* WMo2IrO8 (P2/m): r2SCAN E_f -1.76 eV per atom
* HfRh3B (Pm-3m): PBEsol B0 248 GPa
* Sc2S2Se (Immm), applied [001]–[100] shear of +3%: HSE06 average nearest-neighbor distance 2.568 angstrom, minimum first-shell distance around Se 2.663 angstrom, largest Se–ligand distance in the first coordination shell 2.735 angstrom
* Fe5Si (C2/m), ferromagnetic order: r²SCAN+rVV10 (remark: doubtful: it includes the strain energy of another functional's geometry) E_f -0.13 eV per atom